DFT results

Task: estimate the r2SCAN meta-GGA result for a Ga atom (bonded to 5 O; 3.89 Å from the defect) at interstitial H (charge -1; as H on metal; nearest metals Ga at 1.7 Å, In at 2.3 Å, Ga at 2.5 Å, Ga at 2.6 Å and Zn at 3.1 Å) in amorphous InGaZnO4 (cooled at 270 K/ps) (remark: such values missed their lab check; a learned potential made the glass; usually not the lowest form at this charge).
Answer: ⁷¹Ga NMR quadrupolar coupling parameter C_Q -11.4 MHz and η_Q 0.75